First-principles data

MgCdSn$_{8}$Te$_{10}$ in P4/m, #83 was studied in HSE06 hybrid DFT (remark: doubtful: it includes the strain energy of another functional's geometry), where its ΔE$_{mix}$ vs. I4/m CdSn$_{4}$Te$_{5}$ and I4/m MgSn$_{4}$Te$_{5}$ equals 0.317 meV atom⁻¹.